Computed values

tetragonal HfZr2Ga2 (P4/mbm), (101) surface, 11.5 Å thick film | r²SCAN | WF 3.7 eV
TaAu5 (P-62m), (10-10) surface, 8.5 Å film | optB88-vdW | WF 5.2 eV
CoTeS (P3m1), sheet, 4 layers | HSE (remark: doubtful) | WF 4.9 eV
orthorhombic YIrGe (Pnma), (010) surface, 8.5 Å thick film | HSE | WF 3.7 eV
hexagonal Zr3RhCo2Ga3 (P-62m), (10-10) surface, 18.0 Å thick film | HSEsol | WF 4.1 eV
tetragonal La4Sc (I4/mmm), (110) surface, 10.2 Å thick film | HSE | WF 2.7 eV
rhombohedral Ir2Co5 (R-3m), (11-20) surface, 5.2 Å thick film | optB88-vdW | WF 4.6 eV
hexagonal TiNb2C (P63/mmc), (10-10) surface, 10.6 Å thick film | GGA-PBEsol | WF 3.5 eV
hexagonal Hf6NiSe2 (P-62m), (10-10) surface, 12.7 Å thick film | r²SCAN | WF 3.8 eV
monoclinic RhCuSe4 (P2/m), (100) surface, 19.2 Å thick film | LDA | WF 5.9 eV
tetragonal Hf2TiGe2 (P4/mbm), (100) surface, 10.3 Å thick film | r²SCAN | WF 3.8 eV
orthorhombic Sc2Ru3Al (Cmmm), (100) surface, 8.7 Å thick film | GGA-PBEsol | WF 4.3 eV
monoclinic Y3Ge2Si2 (C2/m), (001) surface, 20.0 Å thick film | r2SCAN+SOC | WF 2.9 eV
monoclinic In2GaTe3 (C2/m), (100) surface, 19.2 Å thick film | GGA-PBEsol | WF 4.4 eV
orthorhombic TiMoAl2 (Imm2), (010) surface, 12.6 Å thick film | GGA-PBEsol | WF 4.4 eV
K2PdTe2 (Immm), (100) surface, 8.0 Å film | HSE | WF 3.2 eV
tetragonal NpNi2Ge2 (I4/mmm), (100) surface, 4.0 Å thick film | rVV10 (remark: not the ground state) | WF 4.6 eV
monoclinic PdTeSe (P21/m), (010) surface, 11.7 Å thick film | HSE12s | WF 5.2 eV
CaMgBi, (100) film, about 9 Å thick (on the ordered crystal's own axes), with Sr for the outermost Ca | r²SCAN | WF 3.5 eV
Rb2PtTe2 (Immm), (100) surface, 8.0 Å film | r2SCAN+SOC | WF 3.3 eV
rhombohedral MgSc2Se (R-3m), (11-20) surface, 9.0 Å thick film | vdW-DF2 | WF 3.6 eV
Hf3Zr2S2Se8, P replacing Se (site 4 of 8) in a sheet, 12.5% P doping | HSE (remark: doubtful: the k-mesh, or the interpolation on it, may be too coarse) | WF 6.2 eV
LaAuCu2, (11-20)-oriented slab, ca. 9 Å thick, in the ordered crystal's own setting, outermost Au sites occupied by Pt | GGA-PBEsol | WF 3.7 eV
tetragonal Rh3Si (I4/mcm), (101) surface, 4.3 Å thick film | GGA-PBEsol | WF 5.0 eV
monoclinic VSnSe4 (C2/m), 2D form, 1L | r2SCAN+D3(BJ) | WF 5.8 eV
trigonal HfTiNbN3 (P3m1), (11-20) surface, 9.3 Å thick film | r²SCAN | WF 3.1 eV
cubic CaMgAgGa (F-43m), (110) surface, 4.9 Å thick film | GGA-PBEsol | WF 3.1 eV
Cr4AlGeC2 (P-6m2), (11-20) surface, 5.7 Å film | r²SCAN | WF 4.2 eV
hexagonal ZrAuGa (P63mc), (11-20) surface, 8.7 Å thick film | GGA-PBEsol | WF 4.6 eV
HfTiGe (P-62m), (10-10) surface, 18.2 Å film | GGA-PBEsol | WF 3.9 eV
O3-CoO2, 2D form, 1L | r2SCAN+D3(BJ) | WF 8.0 eV
monoclinic MoAs2 (C2/m), (010) surface, 6.6 Å thick film | r²SCAN | WF 4.6 eV